1. SnSi5C6 in P3m1, no. 156, -3% [1-100] uniaxial strain, lateral dimensions fixed: DFT-PBEsol mean distance to the nearest neighbour 1.886 Å, shortest distance from Sn to its first shell of neighbours 2.033 Å, longest distance from Sn to its first shell of neighbours 2.178 Å
2. Na3VO4 in I-42m, no. 121, in the unit cell of Ag3VO4: DFT-r2SCAN mean distance to the nearest neighbour 1.945 Å, mean distance from the Na site to its 4 nearest neighbours 2.319 Å
3. YSc4AlN6 in Pm, no. 6, shear strain of +2.4% between the [001] and [010] directions: DFT-PBEsol mean distance to the nearest neighbour 2.172 Å, shortest distance from Al to its first shell of neighbours 2.098 Å, longest distance from Al to its first shell of neighbours 2.198 Å
4. Fe4Co in Fmmm, no. 69, (001) plane strained biaxially by +2%, remaining dimensions unchanged: DFT-PBEsol mean distance to the nearest neighbour 2.437 Å, shortest distance from Co to its first shell of neighbours 2.427 Å, longest distance from Co to its first shell of neighbours 2.474 Å